Simulation summary

Within r2SCAN on HSE06 geometries, a Hf_Zr-O_i pair in m-zirconium dioxide (charge -1, spin 1/2, about C1 symmetry, nucleus: Zr with 8 O at 2.07 to 2.36 Å, 2.21 Å from the atom with the most spin) (remark: this charge is never the stable one; the isotropic part is numerically unsure by about 3 MHz; the isotropic part lacks core polarization; in a test radical the isotropic part was over 25% off the all-electron value) is found to have an isotropic ⁹¹Zr hyperfine coupling a of 11.1 MHz.